Computed values

F at the Rh(111)/α-quartz SiO₂(0001) coincidence interface with O-terminated SiO₂, one solute atom per 0.81 nm², matched at 13:4 surface cells, rotated by 13.9°, SiO2 strained by -1.5% and -1.5%
functional: DFT-r2SCAN
remark: not checked against measurements; an idealized interface, with no sites tried inside the SiO2; a lower, rearranged form isn't counted; the host has moments that may be an artifact; the fracture surfaces are metastable; the bare oxygen-rich face may have a lower form
free-surface segregation energy from a substitutional site in bulk Rh (negative if bound) (solute on the Rh fracture surface): -4.23 eV

Zr at the Σ3 symmetric tilt boundary with (112) boundary plane and [1-10] tilt axis in fcc Rh, one solute atom per 0.71 nm²
functional: DFT-r2SCAN
remark: not checked against measurements
free-surface segregation energy from a substitutional site in bulk Rh (negative if bound) (solute at its most stable site on either fracture surface): -0.52 eV

copper at the coherent interface between Rh(111) and Ru(0001), one solute atom per 0.75 nm², matched at 1:1 surface cells, rotated by 0°, Ru strained by -0.6% and -0.6%
functional: DFT-r2SCAN
remark: not checked against measurements; an idealized interface, with no sites tried inside the Ru; the host has moments that may be an artifact; the conductor would break within itself first
free-surface segregation energy from a substitutional site in bulk Rh (negative if bound) (solute on the Rh fracture surface): -0.36 eV